Task: estimate the DFT-r2SCAN result for the 11 non-hydroxyl O atoms (those within 4 Å of the defect) at interstitial H (charge -1; as a hydroxyl; nearest metals Ga at 2.4 Å, Ga at 2.5 Å, Zn at 2.5 Å, Zn at 3.2 Å and In at 3.4 Å) in reduced-density amorphous InGaZnO4 (ρ = 4.75 g cm⁻³) (remark: not checked against measurements; a learned potential made the glass; metals trap two of the electrons, and in HSE06 such forms are almost never as stable as charge +1; includes a lasting rearrangement of the glass; without the cell's charged background, about 0.2 eV higher per unit of positive charge).
Answer: mean O 1s ΔBE (initial state, same atoms, defective minus defect-free) 0.23 eV